Simulation summary

gas-phase reaction MoO2HF → MoO2 + HF / CCSD(T)//PBE0-D3(BJ) (remark: not checked against measurements; a large T1 diagnostic) / 298 K reaction enthalpy 301.4 kJ mol⁻¹
InGaZnO₄ (space group R3m) doped with 3.1×10²¹ cm⁻³ Zr on 25% of the Zn sites, crystal with Ga and Zn in separate layers, periodic array of neutral dopants, at the undoped r2SCAN lattice, no spin-orbit coupling / DFT (r2SCAN) (remark: not checked against measurements; the valence band edge is ill-defined) / mean energy of the second-lowest Zr d level in the conduction band (above the valence band edge) 4.83 eV / bottom of the second-lowest Zr d level in the conduction band (above the valence band edge) 4.58 eV / top of the second-lowest Zr d level in the conduction band (above the valence band edge) 5.05 eV / filling of the second-lowest Zr d level in the conduction band 0.0 % / share on Zr of the second-lowest Zr d level in the conduction band 62 %
clean Ru(0001), isopropoxodimethylaluminium adsorbed on a full inhibitor layer of aniline (bound by aniline → C6H6N* + ½ H2; 1.9 per nm²), 1.57 nm² cell, gas at 10 Pa / transition-state theory on rev-vdW-DF2//r²SCAN+rVV10 (remark: not checked against measurements; with estimated vibrations) / log10(equilibrium coverage) of the molecularly adsorbed species at 250 °C, as a fraction of sites and with reactions neglected -0.1
oxygen interstitial in an amorphous Al₂O₃ capacitor stack with Mo(110) electrodes, 3.3 Å inside the electrode from interface 1, 8.9×10¹³ per cm² / hybrid DFT (HSE06) (remark: one site in one model; not checked against measurements) / defect formation energy at the electrode Fermi level, referenced to O₂ molecules -0.41 eV
hexagonal Laves phase ScOs₂, r2SCAN structure / r²SCAN + Boltzmann transport with a constant mean free path (remark: this method missed its lab check; a component's sign depends on the scattering that is assumed; so anisotropic that a polycrystal's value can lie far from the mean) / normal Hall coefficient at 295 K (low field along a, negative for n-type conduction) 1.34 ×10⁻¹⁰ m³/C / 295 K low-field ordinary Hall coefficient (B along c, electrons negative, holes positive) 0.735 ×10⁻¹⁰ m³/C / ordinary R_H at 295 K (low-field limit, directional average, negative if electron-like) 1.14 ×10⁻¹⁰ m³/C
gas-phase ion-pair formation e⁻ + GaMe(OSiMe3) → GaMe⁺ + OSiMe3⁻ + e⁻ / PBE0-D3(BJ)//ωB97X-D3(BJ) (remark: not checked against measurements) / 0 K thermochemical threshold energy 8.02 eV
an isolated pair of neutral Ar and Co atoms, lowest electronic state found, relative to the separate atoms / scalar-relativistic MP2 (remark: not checked against measurements; less sure, as one determinant describes the pair poorly) / pair potential V(r) at r = 0.3 Å 3742.3 eV / pair potential V(r) at r = 1.4 Å 11.21 eV / pair potential V(r) at r = 1.6 Å 5.285 eV / pair potential V(r) at r = 2.4 Å 0.227 eV
Si₃N₄(0001) (β phase, NH₂: 6.0 nm⁻², NH: 6.0 nm⁻²), N atom (in F5H5HfN3W; bonded to W and Hf; accepting an H bond from N) of the adsorbed product of the step Hf-N-H* + WF6 → Hf-N-WF5* + HF (earlier: HfCl4 binds at N-H and loses Cl as HCl, then NH3 replaces the grafted group's Cl with NH2, releasing HCl (three times)), coverage 0.67 per nm² / HSE06 ΔSCF on r²SCAN+rVV10 geometries (remark: not checked against measurements; the product may have lower forms) / ΔE_B(N 1s) relative to N bound to 3 H in NH₃(g) -4.85 eV
gallium monoarsenide (space group F-43m), (111) ISF, under 2% compressive biaxial strain in the plane, repeated every 46 Å / TASK on r²SCAN geometries (remark: not checked against measurements; a shift away from the gap comes only from the repetition) / calculated narrowing of the energy gap E_g 0.012 eV / valence band edge shift with respect to the perfect crystal 0.018 eV / E_CBM − E_CBM(perfect crystal) 0.007 eV
amorphous InGaZnO₄ cooled from the melt at 270 K/ps, In atom (bonded to 5 O and 1 H; to 6 O without the defect; 2.05 Å from the defect) at an O vacancy holding two H (charge +2; as one H on metal and a hydroxyl; the missing O was bonded to 1 In, 1 Ga and 2 Zn; nearest metals Ga at 1.8 Å, In at 2.1 Å, Zn at 2.4 Å, Zn at 2.5 Å and In at 3.5 Å) / HSE06 on r²SCAN geometries (remark: such values missed their lab check, which had only other elements; a learned potential made the glass) / C_Q (e²qQ/h) of ¹¹⁵In -83 MHz
interstitial O in amorphous In-Ga-Zn oxide (In:Ga:Zn = 5:1:6), mean over sites / hybrid DFT (HSE06) (remark: a learned potential made the glass; not checked against measurements, and a related check on crystals missed) / (0/2-) defect level above the top of the valence band 1.47 eV
amorphous HfO₂ with 6.7 OH groups/nm², O atom (bonded to C, and to Hf of the surface; accepting an H bond from O) of intact adsorbed acetylacetone (enol), coverage 0.84 per nm² / HSE06 ΔSCF on r²SCAN+rVV10 geometries (remark: its lab check passed, but had no case like this; one small patch, and a learned potential made the glass) / O 1s core-level binding energy (CLBE, from the surface's pre-adsorption vacuum level, aligned to one measured peak) 536.90 eV / O 1s chemical shift referenced to the substrate's own O 1s line 2.56 eV
bare TiN(100) surface, reaction [C2H5O]* + MoOCl4 → Cl* + [C2H5O]MoOCl3 at a full inhibitor layer of ethanol (bound by EtOH → C2H5O* + ½ H2; 6.7 per nm²), 1.78 nm² cell, gas at 10 Pa / transition-state theory on optB88-vdW//r²SCAN+rVV10 (remark: not checked against measurements; each molecule is taken to wait as the bound ion; from a constrained structure, not a true saddle; the adsorbed precursor is ionized, so this holds only at about one per cell; with estimated vibrations) / log10(net TOF / s⁻¹) at 250 °C, without competing reactions -10.5 / log10(net TOF / s⁻¹) at 400 °C, without competing reactions -6.8 / log10(net TOF / s⁻¹) at 550 °C, without competing reactions -5.8
AlN(0001) surface terminated by NH₂ on three quarters of the top Al and by NH₃ on the remaining quarter, tricarbonyl(cycloheptatriene)molybdenum adsorbed, 1.00 nm² cell / r²SCAN+rVV10 (remark: the polar slab has an unscreened field) / change in the surface-normal dipole moment per cell on adsorption, positive if its positive end is on the vacuum side 0.17 e Å / zero-point vibrational energy correction to E_ads 0.01 eV / harmonic adsorption entropy at 250 °C and 1 bar -188 J/(mol K)
gaseous ZrCl2(NMe2)2⁺, doublet, cation of: dichlorobis(dimethylamido)zirconium / ωB97X-D3(BJ) / Zr–Cl distance (center to ligand) 2.320 Å / shortest Zr–N bond length (central atom to ligand) 1.966 Å / maximum centre-to-ligand Zr–N distance 2.195 Å / angle between two Zr–Cl bonds 121 ° / θ_min(Cl–Zr–N) 106 ° / maximum bond angle θ(Cl-Zr-N) 113 °
A15 V₃Sb, r2SCAN structure / PBEsol + Boltzmann transport with a constant mean free path (remark: the same calculation in r2SCAN missed its lab check) / ordinary Hall coefficient for ω_cτ ≪ 1 at 295 K (R_H < 0 for electrons) 6.21 ×10⁻¹⁰ m³/C